Within r2SCAN+D4, orthorhombic Te2SO7 (Pmn21, #31) is found to have a calculated bandgap of 4.08 eV. Within the study of doping limits (r2SCAN, against HSE06's band edges), In2S3 (P61) is found to have a depth of the n-type pinning level below the bottom of the conduction band of -0.08 eV, a VBM-referenced Fermi energy at the hole-doping limit of 0.95 eV and a lesser of the p-type doping limit above E_V and the n-type doping limit below E_C of -0.08 eV.